DFT results

Si(111) whose top-layer Si atoms each carry one Cl, etch step (*Si)2SiCl2 + HCl(g) → (*Si)SiCl3 + *SiH (HCl breaking the Si-Si back bond; once the site has reacted with 1 HCl), lateral cell area of 1.15 nm² by ωB97M-V//r2SCAN+rVV10 (remark: r2SCAN+rVV10 missed its lab check on barriers; includes the strain of a crowded layer) -> E_a from the adsorbed state 3.02 eV, E_TS relative to the separated reactants 2.86 eV, reverse activation energy 2.87 eV, overall activation energy, taken as the largest climb from any state to a later one 3.02 eV
methylated amorphous SiO2 as a model for SiOCH, with 2.8 Si–CH3 nm⁻² and 1.4 OH nm⁻², reaction O-H* + Ru(C6H6)(chd) → O-Ru(chd)(C6H6·H)* (Ru(C6H6)(chd) = (benzene)(1,3-cyclohexadiene)ruthenium), lateral cell area: 1.45 nm² by rev-vdW-DF2//r2SCAN+rVV10 (remark: r2SCAN+rVV10 missed its lab check on barriers; a higher saddle may lie on the way; a lower path may exist; one patch of a glass that a learned potential made; the slab may have a lower form) -> activation barrier relative to the adsorbed state 1.47 eV, apparent activation energy relative to the separated reactants 0.78 eV